Computed values

crystal	space group	case	functional	remark	result
molybdenum silicide (MoSi2)	I4/mmm	self-supporting film (orientation (101), thickness 1.19 nm), 12 atomic layers, both faces Si-terminated and cut 0.99 Å above the next Mo layer, with 7.4 N atoms/nm² adsorbed in an ordered layer on the top face, 300 K, current along [1-1-1]	PBEsol on rescaled r2SCAN geometries	not checked against measurements; partly reconstructed from the ideal cut	ballistic conductance per width G/W at -0.2 eV relative to the Fermi level 5.28 G₀/nm; ballistic conductance per width G/W at -0.1 eV relative to the Fermi level 4.81 G₀/nm; ballistic conductance per width G/W at +0.1 eV relative to the Fermi level 4.25 G₀/nm; ballistic conductance per width G/W at +0.2 eV relative to the Fermi level 3.43 G₀/nm
bare β-Si3N4(10-10) slab	-	etch step SF6(g) → F (on 1 Si) + SF5 (near the surface, with no covalent bond to it), with the surface's N-Si and N-Si parted (SF6 breaking its S-F bond), 1.32 nm² cell	rev-vdW-DF2//r2SCAN+rVV10	not checked against measurements	energy change on adsorption of the intact reactant (negative if bound) -0.26 eV; ΔE (separated reactants → product) -2.70 eV
zinc-blende ZnS	F-43m	vanadium (V, which isn't a vacancy) on Zn's site	r2SCAN with HSE06 band edges	such peaks were too low in GaN; this method missed its lab check on levels	emission peak energy for radiative hole capture in charge state 0 1.45 eV
amorphous In-Ga-Zn-O (In:Ga:Zn = 3:2:1)	-	O atom (of a hydroxyl; neighbours In at 2.16 Å (which has 6 O), In at 2.30 Å (5 O), In at 2.37 Å (6 O); H at 0.979 Å; 0.98 Å from the defect) at interstitial H (charge +1; as a hydroxyl; nearest metals In at 2.5 Å, In at 2.5 Å, In at 2.6 Å, In at 3.1 Å and Ga at 3.3 Å), 1 eV broadening, energy scale calibrated to ZnO's measured peak	r2SCAN with a full core hole	such values missed their lab check; a learned potential made the glass	leading-edge position of the O K-edge XAS at σ_abs = 0.25 Mb 533.27 eV; intensity-weighted mean energy of the O K-edge absorption (528–548 eV) 539.23 eV; E_peak (O K-edge XAS, peak 1 of 2) 536.7 eV; position of the 2nd of 2 oxygen K-edge absorption peaks 539.5 eV
Cu2O	Pn-3m	interstitial Pd, in the lowest form on its migration path	DD-r2SCAN	a rival form or path lies close; not checked against measurements	V_rel (q = 0) 9.3 Å^3
homogeneous gas-phase silylation step ReCl5 + SiH2Cl2 → Re(SiHCl2)Cl4 + HCl	-	-	ωB97M-V on a saddle from the learned potential OrbMol-v2	not checked against measurements; DFT didn't confirm this saddle; strong spin-orbit coupling is left out	transition-state electronic energy relative to the separated reactants, triplet path 109.2 kJ mol⁻¹
bare Si(100) surface, p(2×2) buckled-dimer reconstruction	-	reaction AlCl3 → AlCl2* + Cl* (dissociative adsorption), 1.18 nm² cell	HSE06-D3(BJ)//r2SCAN+rVV10	not checked against measurements	energy change on reactant adsorption (adsorbed minus separated) -2.38 eV; product energy relative to the isolated reactants -2.14 eV; ΔEr (separated reactants → product) at the best site found -2.44 eV
α-cristobalite SiO2(101) surface with a single-silanol density of 4.9 nm⁻²	-	reaction O-Ni(iPr-amd)* + N2H4 → O-Ni(NHNH2)* + HiPr-amd (co-reactant's ligand exchange; following O-H* + Ni(iPr-amd)2 → O-Ni(iPr-amd)* + HiPr-amd; the grafted Ni is bonded to one O and one OH of the surface; iPr-amd = N,N'-diisopropylacetamidinato), 1.63 nm² cell	ωB97M-V//r2SCAN+rVV10	not checked against measurements; the reference surface isn't in its lowest form; the reference surface relaxed to a lower form; the surface rearranged as it relaxed	energy of adsorption before reaction, with negative values for bound states -1.11 eV; reaction energy with both reactants and products at infinite separation 1.67 eV; reaction energy for the lowest-energy site found, between separated reactants and separated products 0.81 eV; energy of reaction from isolated reactants to adsorbed products, before any product desorbs -0.13 eV; product desorption energy 1.80 eV
gas-phase ion-pair formation e⁻ + Ti(C5Me5)H3 → Ti(C5Me5)H2⁺ + H⁻ + e⁻	-	-	ωB97M-V//ωB97X-D3(BJ)	not checked against measurements	minimum energy thermochemically required for the reaction at 0 K 8.18 eV
W_4 on bare La2O3(0001) (hexagonal phase)	-	lowest heaped or upright form	r2SCAN+rVV10	-	minimum W-W interatomic distance in the cluster 2.44 Å; shortest interatomic distance to O in the surface 2.02 Å; net Bader charge of the cluster 0.37 e; net spin magnetisation of the cluster by Hirshfeld partitioning 0.4 μ_B; cluster–support adhesion energy, E_adh (gas-phase cluster fixed in the adsorbed geometry as reference, positive for binding) 5.89 eV
O-site F dopant in amorphous InGaZnO (In/Ga/Zn = 1/4/1)	-	at an O site originally bonded to Ga at 1.81 Å, Ga at 1.91 Å, In at 2.12 Å	r²SCAN	a learned potential made the glass; not checked against measurements; one site in one model	Fermi level, counted upwards from the conduction band minimum, at which the ion takes two electrons and parts into a neutral O vacancy and a distant ion (charge +1) 0.80 eV
a parallel bilayer of GaS in AbbA BccB stacking	-	at +4% biaxial strain, sites lettered from the bottom, anions in capitals	rev-vdW-DF2 with spin-orbit coupling	not checked against measurements	VBM energy at 0.18 of the way from Γ to K, with the vacuum level above the slab set to zero -5.982 eV; proportion of the valence-band-edge state localised in layer 1 from the bottom 50 %; proportion of the valence-band-edge state localised in layer 2 from the bottom 50 %; conduction band minimum at Γ relative to the top vacuum level -4.811 eV; CBM weight on layer 1 from the bottom 48 %; CBM weight on layer 2 from the bottom 52 %